| formula | symmetry | case | functional | remark | result |
|---|---|---|---|---|---|
| Sn2Si3Ge | P21 | - | mBEEF | doubtful: it includes the strain energy of another functional's geometry | formation energy from the elements 0.3 eV/atom |
| Ti-Ga compound Ti<sub>2</sub>Ga<sub>5</sub> | P4/mbm | neutral titanium antisite on the gallium site (site 1 of 2), 42-atom supercell | GGA-PBEsol | - | DOS near E<sub>F</sub> (about ±0.4 eV) 0.597 states/eV per atom |
| La-Mn-In compound LaMnIn<sub>5</sub> | P4/mmm | - | PBEsol+DMFT | - | computed E<sub>gap</sub> 0.0 eV |
| Nb2Mo3 | C2/m | (100) surface, 12.9 Å film | r²SCAN | - | γ<sub>surf</sub> 2.8 J/m2 |
| Hf2AlB6 | P6/mmm | (10-10) surface, 4.6 Å film | optB88-vdW | - | WF 4.6 eV |
| Ti5WCo4 | P4/mmm | (101) surface, 11.8 Å film | PET-OMat-S (machine-learned potential) | - | γ<sub>surf</sub> 2.4 J/m2 |
| Mg-Ru-Pt-Sn compound Mg<sub>3</sub>Ru<sub>2</sub>PtSn<sub>3</sub> | P-62m | - | SevenNet-0 (machine-learned potential) | - | lowest optical phonon frequency at Γ (imaginary shown as negative) 56.39 1/cm |
| La<sub>2</sub>Zn<sub>2</sub>SiGe | C2/m | - | GGA-PBEsol | - | V/N 22 A^3/atom |